First-principles data

At the HSE level, the C-Y pair (C_{N}–Y_{Al}) in wurtzite aluminum nitride (charge 0, spin 1/2, about C3v symmetry, nucleus: N with 4 Al at 1.88 to 1.90 Å, 2.88 Å from the atom with the most spin, mean of 3 alike) shows a ¹⁴N A-tensor eigenvalue of smallest magnitude of 4.70 MHz, a ¹⁴N principal hyperfine coupling constant (middle by magnitude) of 4.77 MHz, a largest-magnitude principal value of the ¹⁴N hyperfine tensor of 12.3 MHz and a core spin-polarisation contribution to the ¹⁴N Fermi contact term of -2.32 MHz.
According to HSE, a Nb dopant on a Ga site in hexagonal gallium(III) nitride (charge 0, spin 1, about C3v symmetry, nucleus: N with 4 Ga at 1.94 to 1.95 Å, 4.44 Å from the atom with the most spin, mean of 6 alike) has a ¹⁴N A-tensor eigenvalue of smallest magnitude of 0.64 MHz, a ¹⁴N principal hyperfine coupling constant (middle by magnitude) of 0.69 MHz, a largest-magnitude principal value of the ¹⁴N hyperfine tensor of 0.95 MHz and a core spin-polarisation contribution to the ¹⁴N Fermi contact term of -0.04 MHz.
At the HSE level, the C-Mg pair (C_{B}–Mg_{B}) in h-boron nitride (at the measured lattice, charge +1, spin 1/2, about C1 symmetry, nucleus: N with 2 B at 1.40 to 1.41 Å and 1 Mg at 1.94 Å, 2.66 Å from the atom with the most spin) shows a ¹⁴N A-tensor eigenvalue of smallest magnitude of 25.7 MHz, a ¹⁴N principal hyperfine coupling constant (middle by magnitude) of 27.0 MHz, a largest-magnitude principal value of the ¹⁴N hyperfine tensor of 67.3 MHz and a core spin-polarisation contribution to the ¹⁴N Fermi contact term of -13.3 MHz.
According to HSE, a Rh dopant on a Si site in beta-silicon nitride (charge 0, spin 1/2, about Cs symmetry, nucleus: N with 3 Si at 1.72 Å, 4.41 Å from the atom with the most spin) has a ¹⁴N A-tensor eigenvalue of smallest magnitude of 2.99 MHz, a ¹⁴N principal hyperfine coupling constant (middle by magnitude) of 3.07 MHz, a largest-magnitude principal value of the ¹⁴N hyperfine tensor of 5.94 MHz and a core spin-polarisation contribution to the ¹⁴N Fermi contact term of -0.87 MHz.
According to HSE, Al on Si's site next to F on O's site in Si2N2O (Cmc21) (charge -1, spin 1/2, about C1 symmetry, nucleus: N with 3 Si at 1.71 to 1.78 Å, 1.78 Å from the atom with the most spin) (remark: this charge is never the stable one) has a ¹⁴N A-tensor eigenvalue of smallest magnitude of 46.9 MHz, a ¹⁴N principal hyperfine coupling constant (middle by magnitude) of 47.4 MHz, a largest-magnitude principal value of the ¹⁴N hyperfine tensor of 60.9 MHz and a core spin-polarisation contribution to the ¹⁴N Fermi contact term of -3.54 MHz.